{"compound": "reaction Mo((CH3)3CN)Cl* → Mo((CH3)3CN)* + Cl* on Mo(110)", "method": "harmonic transition-state theory on rev-vdW-DF2", "remark": "this method missed its lab check on barriers", "log₁₀ of the forward rate constant k_f (s⁻¹) at 200 °C": 8.9, "log₁₀ of the forward rate constant k_f (s⁻¹) at 300 °C": 9.5, "log₁₀ of the forward rate constant k_f (s⁻¹) at 400 °C": 10.0}
{"compound": "H-transfer step from adsorbed CH3CHC to the Ru(10-15) surface, CH3CHC* → CH2CHC* + H*", "method": "harmonic transition-state theory on rev-vdW-DF2", "remark": "this method missed its lab check on barriers", "log₁₀ of the forward rate constant k_f (s⁻¹) at 200 °C": 12.7, "log₁₀ of the forward rate constant k_f (s⁻¹) at 300 °C": 12.7, "log₁₀ of the forward rate constant k_f (s⁻¹) at 400 °C": 12.7, "common logarithm of the rate constant of the back reaction in s⁻¹ per site, at 300 °C and unit coverages": 7.3}